First-principles data

crystal	case	functional	remark	nuclear quadrupole interaction constant C_Q(¹¹⁵In) [MHz]
amorphous InGaZnO4 (cooled at 3 K/ps)	In atom (bonded to 6 O; 3.94 Å from the defect) at an O vacancy (charge 0; the missing O was bonded to 2 In and 1 Ga; nearest metals Ga at 1.6 Å, In at 1.8 Å, In at 2.4 Å, Ga at 3.3 Å and Zn at 3.4 Å)	LAK on r2SCAN geometries	such values missed their lab check, which had only other elements; a learned potential made the glass	148